Simulation summary

Crystal	Symmetry	System	Functional	Remark	CBM effective mass [m0]
RbAgS	P4/nmm	-	DFT-PBEsol	-	0.18
defect chalcopyrite zinc gallium selenide	-	(001) biaxial strain, ε = +2%	DFT-PBE	-	0.13
ordered AlP0.5As0.5	Pmn2_1	fixed Ga2PAs cell	SCAN	doubtful	0.32
ordered Ga1.5Al0.5O3	Cm	-	SCAN	-	0.28
InAlO3	R3c	fixed BiAlO3 cell	DFT-PBE	-	0.24
Li6O2ClBr	P4/mmm	+2% biaxial strain in the (001) plane	TPSS	doubtful	0.44
NaLiSO4 (lithium sodium sulfate)	P6_3	-	DFT-r2SCAN	-	0.61
InAl4BN6	P3m1	-	DFT-PBEsol	-	0.46
NaICl2	R-3m	-	DFT (LDA)	-	0.71
AlBN2	R3m	-2% biaxial strain in the (0001) plane	DFT-PBEsol	-	0.42
Ga4Br7	R-3m	-	DFT-r2SCAN	-	0.59
TaNbO5	P2_1/m	under 4 GPa	DFT-PBEsol	-	0.54
ordered Cd0.5Zn0.5Se	P6_3mc	(0001) biaxial strain, ε = -3%	DFT-PBEsol	-	0.07
WMo3S7Se	P3m1	(0001) biaxial strain, ε = +1%	vdW-DF-C09	-	0.65
Ca3ZnF8	Cmmm	(100) biaxial strain, ε = -2.4%	DFT-PBEsol	-	0.59